First-principles data

When a Ga dangling bond (backed by three N) with added H near the interface of SiO2 on the polar faces of Al0.25Ga0.75N (0.6 Å into the Al0.25Ga0.75N from interface 1, the metal face, (0001), of Al0.25Ga0.75N against SiO2) is calculated with r²SCAN (remark: one site in one model; this method missed its lab check), the Ga-H bond length (charge state 0) is 1.524 Å, the harmonic Ga-H stretch wavenumber (charge state 0) is 2156 cm-1, the anharmonic Ga-H stretch wavenumber (charge state 0) is 2114 cm-1, the harmonic Ga-D stretch wavenumber (charge state 0) is 1536 cm-1 and the anharmonic Ga-D stretch wavenumber (charge state 0) is 1514 cm-1.